First-principles data

formula; symmetry; system; functional; PBEsol rms displacement of Y along one axis at 298 K [angstrom]
YTb5N4; P-3m1, no. 164; element: Y; PBEsol, harmonic; 0.111